First-principles data

Q: What does r2SCAN+U give for AgFeF4 (space group Pmna)?
A: The mean Bader basin volume (Ag) is 20.6 Å³, the mean Bader basin volume (Fe) is 7.2 Å³ and the mean Bader basin volume (F) is 13.3 Å³.